First-principles data

According to PBE0-D3(BJ), the gas-phase reaction FeCpI(CO)2 → FeCp(CO)2 + I has a Fe-I internuclear distance to the outgoing ligand in the undissociated reactant of 2.588 Å, a sum of Wiberg-Mayer bond orders to the leaving ligand of 0.56, an inverse compliance constant of the breaking bond of 130 N/m, a q_Bader(LG), reactant (LG = leaving group) of -0.41 e and a vertical electronic dissociation energy (unrelaxed fragments) of 234 kJ mol⁻¹.